With r2SCAN, we obtain for tetragonal Li2PbCl4 (I-42d) a hole mass (in the ab plane) of 1.5 m_e and a hole mass (along c) of 11 m_e.